{"formula": "TiGeO4", "sg": "P2_1/c", "case": "-1.5% uniaxial strain along [100]", "xc": "PBEsol", "calculated smallest direct gap [eV]": 1.499}
{"formula": "Zr3HfO8", "sg": "Pmm2", "case": "+3% biaxial strain in the (001) plane, other dimensions held", "xc": "vdW-DF-cx", "calculated smallest direct gap [eV]": 3.652}
{"formula": "Zn2CdO3", "sg": "I-4m2", "case": "+1.5% biaxial strain in the (001) plane, other dimensions held", "xc": "HSE06@PBE", "calculated smallest direct gap [eV]": 1.699}
{"formula": "ScInNa2O4", "sg": "P-3m1", "case": "on the lattice of Cu2InScO4", "xc": "GW (G0W0 from PBE)", "calculated smallest direct gap [eV]": 2.903}
{"formula": "SnSiO4", "sg": "P2", "case": "on the lattice of TiSiO4", "xc": "PBE", "calculated smallest direct gap [eV]": 2.798}
{"formula": "HgMgSeTe", "sg": "R3m", "xc": "HSE06", "calculated smallest direct gap [eV]": 1.022}
{"formula": "ZrPbO3", "sg": "Amm2", "xc": "HSE06@PBE", "calculated smallest direct gap [eV]": 3.956}
{"formula": "β-Y2Si2O7", "sg": "C2/m", "xc": "PBE0@PBE", "calculated smallest direct gap [eV]": 7.359}